First-principles data

When tetragonal BrCl5Cs2Ni (I4mm) is calculated with LAK, the formation energy is -1.50 eV per atom.
When orthorhombic scandium palladium germanide Sc2Pd2Ge3 (Cmcm) is calculated with DFT-LDA (remark: doubtful: it includes the strain energy of another functional's geometry), the formation energy is -0.80 eV per atom.
When orthorhombic ordered Cu5Hg2Al0.5Ga0.5 (Cmmm) is calculated with HSE, the formation energy is -0.03 eV per atom.
We ran PET-OMAD-S (machine-learned potential) on Ti2PdSi2 (P4/mbm) and found that its formation energy is -0.88 eV per atom.
When orthorhombic FeGaIr2PdTi2Zn (I212121) is calculated with BLYP (remark: doubtful: it includes the strain energy of another functional's geometry), the formation energy is -0.56 eV per atom.
We ran PET-OMAD-S+D3(BJ) (machine-learned potential) on monoclinic ordered AgInSe0.5Te1.5 (C2) and found that its formation energy is -0.14 eV per atom.
We ran PET-OMat-S (machine-learned potential) on Ba3Au2In7 (R-3m) and found that its formation energy is -0.47 eV per atom.
When monoclinic S4Sc6Te (C2/m) is calculated with PET-OMat-S (machine-learned potential), the formation energy is -1.53 eV per atom.
When orthorhombic C2OZr6 (Pnnm) is calculated with SevenNet-l3i5 (machine-learned potential), the formation energy is -0.97 eV per atom.
We ran DFT-LDA on tetragonal Co2Pt intermetallic (I4/mmm) (remark: doubtful: it includes the strain energy of another functional's geometry) and found that its formation energy is -0.01 eV per atom.
When hexagonal zirconium palladium silicide ZrPdSi (P-62m) is calculated with HSE (remark: doubtful: it includes the strain energy of another functional's geometry), the formation energy is -1.10 eV per atom.
We ran BEEF-vdW on orthorhombic ordered HfZr0.5Ti1.5In (Fmmm) and found that its formation energy is -0.09 eV per atom.
When orthorhombic barium selenide BaSe3 (Cmcm) is calculated with PET-OMAD-S (machine-learned potential), the formation energy is -0.98 eV per atom.
When monoclinic CdLi2Se3SiTe (Cm) is calculated with PET-OMAD-S (machine-learned potential), the formation energy is -0.72 eV per atom.
We ran GGA-PBEsol on Ir2B3 (P63/mmc) and found that its formation energy is -0.16 eV per atom.
When tetragonal NbVCrCo intermetallic (I4/mmm) is calculated with PET-OMat-S (machine-learned potential), the formation energy is -0.02 eV per atom.
When monoclinic Sr2ZnAl3 intermetallic (Cm) is calculated with GGA-PBEsol, the formation energy is -0.26 eV per atom.
When a 2D slab of tetragonal indium lead fluoride In2PbF4 (I4/mmm) (1-layer-thick film) is calculated with r²SCAN+rVV10, the formation energy is -2.10 eV per atom.
When La4Pt4MgIn (P4/m) is calculated with PET-OMAD-S (machine-learned potential), the formation energy is -1.03 eV per atom.
We ran r²SCAN on tetragonal ordered ScVGe0.5Si0.5 (P4mm) and found that its formation energy is -0.70 eV per atom.
We ran rev-vdW-DF2 on monoclinic InSb2Se2Te2 (P2/m) and found that its formation energy is -0.22 eV per atom.
We ran HSE on orthorhombic ordered In0.75Ga0.25As (Amm2) and found that its formation energy is -0.30 eV per atom.
When monoclinic H4Li4O3S (Pm) is calculated with r²SCAN, the formation energy is -1.44 eV per atom.
We ran HSE on Fe5CoPt4 (Pmmm) (remark: doubtful: it includes the strain energy of another functional's geometry) and found that its formation energy is -0.46 eV per atom.